Au1 Mg8 Zn2 (Immm, No. 71) by r2SCAN meta-GGA -> density of states at the Fermi level with spin-orbit coupling 0.27 per eV per atom
La3 Sb5 Sc1 (P6₃/mcm, No. 193) by r2SCAN+rVV10 -> density of states at the Fermi level with spin-orbit coupling 0.26 per eV per atom
Na2PuHfS4 (P2/m) by r2SCAN meta-GGA -> density of states at the Fermi level with spin-orbit coupling 0.68 per eV per atom
Au1 La1 Si3 Sr1 (Fmmm, No. 69) by r2SCAN meta-GGA -> density of states at the Fermi level with spin-orbit coupling 0.42 per eV per atom